First-principles data

## monoclinic ZrO2 (space group P21/c), Mg on Zr's site next to Nb on Zr's site, charge -2, spin 1/2, about C1 symmetry, nucleus: O with 1 Zr at 1.98 Å, 1 Nb at 1.99 Å and 1 Mg at 2.16 Å, 1.99 Å from the atom with the most spin
hybrid DFT (HSE06) results
¹⁷O hyperfine coupling (A$_{xx}$ + A$_{yy}$ + A$_{zz}$)/3: 4.04 MHz
¹⁷O anisotropic hfi parameter (A∥ − a)/2: -4.04 MHz
N↑ − N↓ in the atom's Voronoi cell: 0.034 electrons
s-orbital spin population in the atom's PAW sphere: -0.001 electrons
PAW-sphere p spin population of the atom: 0.004 electrons

## HfZrO4 (space group Pc), Ga on Hf's site next to W on Hf's site, polar orthorhombic phase, Hf and Zr in alternate (001) planes, charge -1, spin 1, about C1 symmetry, nucleus: O with 1 W at 1.99 Å and 2 Zr at 2.03 to 2.14 Å, 1.99 Å from the atom with the most spin
r2SCAN on HSE06 geometries results
remark: in a test radical the isotropic part was over 25% off the all-electron value
¹⁷O hyperfine coupling (A$_{xx}$ + A$_{yy}$ + A$_{zz}$)/3: -1.96 MHz
¹⁷O anisotropic hfi parameter (A∥ − a)/2: 2.40 MHz

## monoclinic hafnium dioxide, N$_{\mathrm{i}}$-Zr$_{\mathrm{Hf}}$ associate, charge 0, spin 1/2, about C1 symmetry, nucleus: O with 1 N at 1.38 Å, 2 Hf at 2.16 to 2.22 Å and 1 Zr at 2.32 Å, 1.38 Å from the atom with the most spin
r2SCAN on HSE06 geometries results
remark: this charge is never the stable one; in a test radical the isotropic part was over 25% off the all-electron value
¹⁷O hyperfine coupling (A$_{xx}$ + A$_{yy}$ + A$_{zz}$)/3: -32.4 MHz
¹⁷O anisotropic hfi parameter (A∥ − a)/2: -35.8 MHz

## theta-aluminium oxide, V$_{\mathrm{Al}}$-N$_{\mathrm{O}}$ associate, charge -3, spin 1/2, on the Al site with 4 O at a mean 1.77 Å and the O site with 3 Al at a mean 1.83 Å, about Cs symmetry, nucleus: O with 4 Al at 1.80 to 2.03 Å, 2.46 Å from the atom with the most spin, mean of 2 alike
r2SCAN on HSE06 geometries results
remark: in a test radical the isotropic part was over 25% off the all-electron value
¹⁷O hyperfine coupling (A$_{xx}$ + A$_{yy}$ + A$_{zz}$)/3: -17.7 MHz
¹⁷O anisotropic hfi parameter (A∥ − a)/2: -5.58 MHz

## α-quartz silicon dioxide, Ge$_{\mathrm{Si}}$-Ga$_{\mathrm{Si}}$ associate, charge 0, spin 1/2, about C1 symmetry, nucleus: O with 1 Ge at 1.81 Å and 1 Ga at 2.01 Å, with the most spin
PBEsol on HSE06 geometries results
remark: HSE06, which gave the structure, may spread the hole too far
¹⁷O hyperfine coupling (A$_{xx}$ + A$_{yy}$ + A$_{zz}$)/3: -18.1 MHz
¹⁷O anisotropic hfi parameter (A∥ − a)/2: -85.4 MHz
nuclear quadrupole coupling constant of ¹⁷O: -6.45 MHz
N↑ − N↓ in the atom's Voronoi cell: 0.587 electrons

## β-gallia (space group No. 12), Zn$_{\mathrm{Ga}}$-Al$_{\mathrm{Ga}}$ associate, charge +1, spin 1, on the Ga site with 4 O at a mean 1.84 Å and the Ga site with 6 O at a mean 2.00 Å, about C1 symmetry, nucleus: O with 1 Ga at 1.92 Å, 1 Al at 1.97 Å and 1 Zn at 2.02 Å, with the most spin
hybrid DFT (HSE06) results
¹⁷O hyperfine coupling (A$_{xx}$ + A$_{yy}$ + A$_{zz}$)/3: -33.0 MHz
¹⁷O anisotropic hfi parameter (A∥ − a)/2: -56.2 MHz
nuclear quadrupole coupling constant of ¹⁷O: -9.99 MHz
quadrupolar asymmetry parameter η$_{Q}$: 0.30
N↑ − N↓ in the atom's Voronoi cell: 0.718 electrons
s-orbital spin population in the atom's PAW sphere: 0.013 electrons